Calculated properties

rSCAN gives Cd2Hg3ZnTe6 (space group P3m1) (ordered, space group P3m1, 10% unlike pairs) (remark: doubtful: it includes the strain energy of another functional's geometry) a configurational energy relative to the ordered P3m1 structure containing 20% unlike pairs of 0.391 meV per atom. DFT-PBE gives CdHgZn2S4 (space group P3m1) (ordered, space group P3m1, 10% unlike pairs) (remark: doubtful: it includes the strain energy of another functional's geometry) a configurational energy relative to the ordered P3m1 structure containing 20% unlike pairs of -0.046 meV per atom. DFT (LDA) gives MgCdZn2O4 (space group P3m1) (P3m1 order with 40% unlike pairs) a configurational energy relative to the ordered P3m1 structure containing 20% unlike pairs of -2.128 meV per atom. DFT (LDA) predicts that TaW2Mo2C5 (space group P-6m2) (P-6m2 order with 7% unlike pairs) (remark: doubtful: it includes the strain energy of another functional's geometry) has a configurational energy relative to the ordered P3m1 structure containing 20% unlike pairs of -0.220 meV per atom. HSEsol gives SnSSe (space group P3m1) (ordered, space group P3m1, 10% unlike pairs) (remark: doubtful: it includes the strain energy of another functional's geometry) a configurational energy relative to the ordered P3m1 structure containing 20% unlike pairs of 0.004 meV per atom. DFT-PBE gives Zn4S2SeTe (space group P3m1) (P3m1 order with 30% unlike pairs) (remark: doubtful: it includes the strain energy of another functional's geometry) a configurational energy relative to the ordered P3m1 structure containing 20% unlike pairs of 0.204 meV per atom. optB86b-vdW gives TiMo2SiC4 (space group P3m1) (P3m1 order with 40% unlike pairs) (remark: doubtful: it includes the strain energy of another functional's geometry) a configurational energy relative to the ordered P3m1 structure containing 20% unlike pairs of 32.22 meV per atom. DFT-r2SCAN predicts that ordered WS1.5Te0.5 (space group P-3m1) (ordered, space group P3m1, 5% unlike pairs) (remark: doubtful: it includes the strain energy of another functional's geometry) has a configurational energy relative to the ordered P3m1 structure containing 20% unlike pairs of 3.640 meV per atom. DFT-PBEsol predicts that In2GaAlN4 (space group P3m1) (ordered, space group P3m1, 10% unlike pairs) has a configurational energy relative to the ordered P3m1 structure containing 20% unlike pairs of -4.125 meV per atom. SevenNet-l3i5 (machine-learned potential) predicts that MgHgZn2S4 (space group P3m1) (P3m1 order with 10% unlike pairs) has a configurational energy relative to the ordered P3m1 structure containing 20% unlike pairs of -4.734 meV per atom. HSEsol gives ordered WSe0.5Te1.5 (space group P-3m1) (ordered, space group P-3m1, 20% unlike pairs) (remark: doubtful: it includes the strain energy of another functional's geometry) a configurational energy relative to the ordered P3m1 structure containing 20% unlike pairs of 1.369 meV per atom. PET-OMAD-S (machine-learned potential) gives Hf2SSe2Te (space group P3m1) (ordered, space group P3m1, 40% unlike pairs) (remark: doubtful: it includes the strain energy of another functional's geometry) a configurational energy relative to the ordered P3m1 structure containing 20% unlike pairs of 0.290 meV per atom.